According to HSE06, the (100) surface of Lu2TlF7 (Cmmm) (3.4 Å film) has an ionization potential (IP) of 9.70 eV.